DFT (PBEsol) predicts that Cu6S2Se (I4/mmm, tetragonal) (remark: without LO-TO splitting) has a highest zone-center phonon of 281 cm-1.
rVV10 predicts that the hafnium telluride Hf3Te2 (I4/mmm, tetragonal) (remark: without LO-TO splitting) has a highest zone-center phonon of 163 cm-1.